Calculations on Si3H8* → SiH3SiH2* + SiH3* on silicon-terminated C54-TiSi2(111) with 4.4 preadsorbed CH3CH(CH3)O/nm² (lateral cell area: 1.36 nm²) with rev-vdW-DF2 (remark: this method missed its lab check on clean surfaces' barriers; the layer has a lower arrangement that the search missed; the saddle has no imaginary mode on a rigid slab; the surface itself rearranges; counts from the reactant's rearranged layer; the top may be too high, as its layer is in a higher form than the reactant's; the search may have missed a lower arrangement of the layer; it binds differently on the clean surface) yield a ΔE_TS relative to the clean surface (gas-phase reference for both) of 2.62 eV.
With G0W0@ωB97X-D3(BJ)//ωB97X-D3(BJ), we obtain for gaseous InMe2(CF3) (name: dimethyl(trifluoromethyl)indium) (remark: not checked against measurements) an ionisation energy of occupied level 8, counted from the highest, degenerate levels grouped of 16.0 eV, an ionisation energy of occupied level 9, counted from the highest, degenerate levels grouped of 18.2 eV, an ionisation energy of occupied level 10, counted from the highest, degenerate levels grouped of 19.0 eV, an ionisation energy of occupied level 11, counted from the highest, degenerate levels grouped of 22.0 eV, an ionisation energy of occupied level 12, counted from the highest, degenerate levels grouped of 22.2 eV and an ionisation energy of occupied level 13, counted from the highest, degenerate levels grouped of 22.2 eV.
With RPBE ΔSCF on r2SCAN+rVV10 geometries, we obtain for an S atom (bonded to 4 F, and to Cu of the surface) of intact adsorbed SF4 on clean Cu(111) (adsorbed at an areal density of 1.14/nm²) (remark: its lab check passed, but had no case like this) a S 2p3/2 BE (vs. E_F, one-point calibration to experiment) of 167.68 eV.
Calculations on the reaction Zn* + 2 F* + 2 Hhfac(g) → Zn vacancy + Zn(hfac)2(g) + 2 HF(g) at a top Zn atom (originally bonded to 5 F) on ZnF2(101) facet (A = 1.32 nm² per surface cell) with RPBE//r2SCAN+rVV10 (remark: r2SCAN+rVV10 missed its lab check on which materials etch; a structure isn't fully relaxed) yield a total reaction energy per atom removed of 1.34 eV.
Calculations on the dipolar dissociation (DD) channel e⁻ + Mn(SiH3)(CO)4 → [SiH3]⁻ + [Mn(CO)4]⁺ + e⁻ (gas phase) with B2GP-PLYP-D3(BJ)//ωB97X-D3(BJ) (remark: not checked against measurements; a ground state's spin is unsure) yield a thermochemical threshold at 0 K of 9.53 eV.
Calculations on a surface O atom (bonded to 4 Mg, and to C of the adsorbate; 0.3 Å above the adsorbate-free surface's top heavy atom) beside intact adsorbed hexafluorobutadiene on bare MgO (100) substrate (adsorbed at an areal density of 0.71/nm²) with r2SCAN on r2SCAN+rVV10 geometries (remark: at best metastable, as a reacted form is lower) yield an O Bader charge (ground state) of -1.43 e and a final-state Bader charge of O, including the core-hole charge of -0.82 e.
Calculations on the P21/c monoclinic phase of Hf0.5Zr0.5O2 with N dopants at 3.12% of anion sites and charge-neutralizing O vacancies at 1.56% of sites (ε_xx = ε_yy = +2% referred to the polar phase's (111) plane, this phase's own lowest-energy orientation, one SQS realization, Hf16Zr16O61N2) with r2SCAN+rVV10 yield a cell volume normalised by the number of cation sites of 33.70 Å^3 and a σ_in-plane, mean (+ tensile, − compressive) of -2.3 GPa.
With ωB97M(2) with measured sublimation enthalpies, we obtain for the reaction W(CO)6(g) + 2 (CH3)2NNH2(g) → W(s) + 3 CH3NCH2(g) + 3 CO2(g) + HCN(g) (remark: the same calculation in ωB97M-V missed its lab check) an enthalpy change of the reaction at 298 K of 0.32 eV.
With PBEsol ΔSCF on r2SCAN+rVV10 geometries, we obtain for a C atom (bonded to 3 H and N; one of 8 alike) of intact adsorbed Sn(NMe2)4 on bare NiSi(010), in the setting Pnma, whose b is the shortest axis (coverage 0.44 per nm²) (remark: its lab check passed, but had no case like this; the thin slab distorts; the surface is metastable, as it has a lower form; at best metastable, as a reacted form is lower; a charge-transfer final state, so the main line may lie higher) a C 1s BE (vs. E_F, one-point calibration to experiment) of 285.21 eV.
With r2SCAN+rVV10, we obtain for 0.9 HCl/nm² adsorbed on hydroxylated monoclinic HfO2(001) with an initial bridging-OH coverage of 7.6 nm⁻² (A = 1.05 nm² per surface cell) a valence band maximum of the slab's upper half relative to vacuum of -6.88 eV and a conduction band edge of the slab's upper half on the absolute (vacuum) scale of -2.29 eV.
Calculations on SiGe:Cd (F-43m, N_Cd = 7.3×10²⁰ cm⁻³, 3.12% of Ge sites) (ordered alloy, periodically repeated neutral dopants, lattice constants fixed at the undoped r2SCAN values, no SOC) with TASK on r2SCAN geometries (remark: not checked against measurements) yield a ΔE_VBM (doped minus undoped, host cores aligned) of 0.382 eV, a remaining spectral weight at the top of the valence band of 72 %, a Cd share of the VB edge of 10 %, a doping-induced conduction band edge shift (aligned at the host cores) of 0.086 eV, a spectral weight retained by the conduction band edge of 97 % and a CBM weight on Cd of 0.9 %.
Calculations on a P_Si-N_i pair in 4H-silicon carbide (most stable geometry for each charge state) with r2SCAN (remark: the pair may not be bound; not checked against measurements) yield a relaxation volume at charge +2, Fermi level at the top of the valence band of 8.5 Å^3, a ΔV_rel (q = +2, E_F = E_C) of 9.2 Å^3, a dE_f/dε_∥ ((001) biaxial strain, tension positive, charge state +2, E_F = E_VBM) of -312 meV/%, a dE_f/dε for uniaxial stress ∥ [100] (ε > 0 in tension, q = +2, E_F = E_VBM, min. over orientations) of -194 meV/% and an upper limit over orientations of the formation energy vs. tensile strain slope, uniaxial stress along [100], charge +2, Fermi energy at the valence band edge of -30 meV/%.